{"formula": "gaseous tetraethoxozirconium (Zr(OEt)4)", "case": "Zr atom (bonded to 4 O), isolated molecular species", "xc": "r²SCAN+rVV10", "Zr-O bond distance [Å]": 1.94}